DFT results

Within rev-vdW-DF2, PtS6SnTi in R3, #146 (+1% (0001) biaxial strain) is found to have a directionally averaged hole effective mass (harmonic mean) of 0.946 m₀, a strain energy Es of 1.541 meV atom⁻¹ and an average in-plane normal stress (+ tensile, − compressive) of 1.275 GPa.